DFT results

Formula	Symmetry	Method	Volume [Å³ per atom]
Ba₃Si₆O₁₂N₂	P-3	r2SCAN	14
Mg₂V₃O₈	P6₃mc	HSE06	10
ordered ScSe₀.₈S₀.₂	I4/m	r2SCAN	20
BaCu3Si2	C2/m	r2SCAN	18
BaP3	P21/c	r2SCAN+rVV10	25
TlLu₇Y₈O₁₆(O₂)₈	Cm	r2SCAN	13
Zr₄MoNi	F-43m	r2SCAN	20
Cu₁₅Hg₈ReSi₈Te₂₄S₈	P1	r2SCAN+rVV10	25